Computed values

In2Al2NP3 [Amm2, #38], -3% biaxial strain in the (001) plane by r2SCAN meta-GGA → longest distance from Al to its first shell of neighbours 1.936 Å, strain normal to the (001) plane 3.407 %
Mg2Pd2Al [Immm, #71], +1.5% uniaxial strain along [001] by r2SCAN meta-GGA → longest distance from Al to its first shell of neighbours 2.454 Å, mean transverse strain -0.308 %
GaAlPSb [Pmm2, #25], +3% biaxial strain in the (010) plane by r2SCAN meta-GGA → longest distance from Al to its first shell of neighbours 2.674 Å, strain normal to the (010) plane -1.398 %
AlPS3Se [P1, #1], -0.8% biaxial strain in the (001) plane by r2SCAN meta-GGA → longest distance from Al to its first shell of neighbours 2.397 Å, strain normal to the (001) plane 0.880 %
KHg2AlS4 [I222, #23] by r2SCAN meta-GGA → longest distance from Al to its first shell of neighbours 2.271 Å
AlSiTe3 [C2/m, #12], +0.5% biaxial strain in the (001) plane by r2SCAN+rVV10 → longest distance from Al to its first shell of neighbours 2.850 Å, strain normal to the (001) plane -0.220 %